DFT results

r²SCAN run on Y2C [R-3m] finished: resistivity times mean free path, ρλ (in the basal plane) = 16.47 10⁻¹⁶ Ω m², resistivity times mean free path, ρλ (along c) = 50.51 10⁻¹⁶ Ω m²
GGA-PBEsol run on MgZn2Se2Te [P3m1] (remark: without LO-TO splitting) finished: highest zone-center phonon = 282 cm⁻¹